{"compound": "C", "space_group": "Fd-3m, no. 227", "system": "defect pair of H in an interstitial position and the vacancy (H(i)–V(C)), charge -2, spin 1/2, about Cs symmetry, nucleus: C with 4 C at 1.54 to 1.56 Å, 2.45 Å from the atom with the most spin, mean of 2 alike", "method": "HSE06 hybrid DFT", "principal ¹³C hyperfine value (smallest in size) [MHz]": 22.2, "principal ¹³C hyperfine value (middle in size) [MHz]": 22.3, "principal ¹³C hyperfine value (largest in size) [MHz]": 31.7, "core-polarization part of the isotropic ¹³C hyperfine coupling [MHz]": -2.79}
{"compound": "beta-Si3N4", "system": "defect pair of a missing Si atom and a C substitutional on Si (V(Si)–C(Si)), charge 0, spin 1, about C1 symmetry, nucleus: C with 3 N at 1.28 to 1.43 Å, part of the defect, 3.46 Å from the atom with the most spin", "method": "HSE06 hybrid DFT", "remark": "the ground state is unsure", "principal ¹³C hyperfine value (smallest in size) [MHz]": -0.61, "principal ¹³C hyperfine value (middle in size) [MHz]": -1.33, "principal ¹³C hyperfine value (largest in size) [MHz]": -1.42, "core-polarization part of the isotropic ¹³C hyperfine coupling [MHz]": 0.23}
{"compound": "4H-SiC", "system": "defect pair of O in an interstitial position and a missing Si atom (O(i)–V(Si)), 4H polytype, charge -1, spin 1/2, on the hexagonal site of Si, about Cs symmetry, nucleus: C with 4 Si at 1.87 to 1.89 Å, 2.87 Å from the atom with the most spin, mean of 2 alike", "method": "HSE06 hybrid DFT", "principal ¹³C hyperfine value (smallest in size) [MHz]": 17.0, "principal ¹³C hyperfine value (middle in size) [MHz]": 17.2, "principal ¹³C hyperfine value (largest in size) [MHz]": 27.1, "core-polarization part of the isotropic ¹³C hyperfine coupling [MHz]": -2.97}